Simulation summary

* cesium rubidium potassium fluoride CsRb₂KF₄ (#44): r²SCAN+D3(BJ) (remark: without LO-TO splitting) top optical phonon 309 cm-1
* CdTiTeO₆ (#149), constrained to the MgTiTeO₆ lattice: HSE06+BSE binding energy of the lowest direct exciton 0.675 eV, energy of the lowest bright exciton 3.615 eV, refractive index at 589 nm with excitons 2.199
* platinum palladium selenide PtPdSe₄ (#12): rVV10 volume 21.4 Å³/atom
* silver zinc vanadium oxide AgZnVO₄ (#82), +1.6% isotropic strain within the (100) plane: SevenNet-0 (machine-learned potential) (remark: without LO-TO splitting) top optical phonon 798 cm-1
* molybdenum nitride MoN (#194), uniaxial strain ε = -0.5% along [0001]: GGA-PBEsol (remark: without LO-TO splitting) top optical phonon 620 cm-1
* Fr2NaAlF6 (Fm-3m): PET-MAD-S 1.6 (machine-learned potential) energy of formation -3.35 eV/atom
* potassium sodium bismuth bromide KNa₂BiBr₆ (#146), -0.8% isotropic strain within the (0001) plane: LDA computed band gap 3.45 eV
* silver zinc aluminum telluride AgZn₂AlTe₄ (#121): optPBE-vdW elastic Debye temperature 198.3 K
* kesterite-type Cu₂ZnGeTe₄: LDA volume 26.2 Å³/atom
* ZnCrF6 (R-3): LDA+U (remark: doubtful: it relaxed to a cell whose proportions differ from the given one's by over 8%) largest spin moment on one atom 2.055 μB
* Pt-Zn-Al compound Pt₄Zn₃Al (#139): HSE computed band gap 0.00 eV
* Ti-Nb-Al compound TiNbAl₆ (#12): HISS density of states within about 0.2 eV of the Fermi level 0.249 states/eV per atom
* Hg-La-Cd compound Hg₄LaCd (#123): PET-OMAD-S (machine-learned potential) energy of formation -0.30 eV/atom
* iron phosphide FeP (#63): PBEsol+DMFT largest lasting moment of a d shell in the paramagnet 0.196 μB, largest instantaneous moment of a d shell 1.686 μB, mass enhancement of the quasiparticles 1.324
* Al₈P₄As₃Sb (#156): GGA-PBEsol (remark: doubtful: the gap is so narrow that the bands may be inverted) hole mass (harmonic mean over directions) 0.282 m_e
* TiPd7 (Fm-3m), +1.5% biaxial strain in the (001) plane: EAM (force field) energy relative to the unstrained cell 2.034 meV/atom, mean in-plane stress, positive in tension 1.335 GPa